{"compound": "B2 TiZn (110)", "system": "film 8.8 angstroms in thickness", "method": "MACE-MPA-0 (machine-learned potential)", "surface energy [J/m2]": 1.6}
{"compound": "FeB-type TiSi (010)", "system": "film 5.4 angstroms in thickness", "method": "DFT (PBE)", "remark": "doubtful: it includes the strain energy of another functional's geometry", "surface energy [J/m2]": 1.9}
{"compound": "orthorhombic LiSiNO (100)", "space_group": "Pca21", "system": "film 7.8 angstroms in thickness", "method": "DFT (PBEsol)", "surface energy [J/m2]": 1.7}
{"compound": "cubic K2SiF6 (110)", "system": "film 5.7 angstroms in thickness", "method": "r2SCAN+D4", "remark": "doubtful: it includes the strain energy of another functional's geometry", "surface energy [J/m2]": 0.3}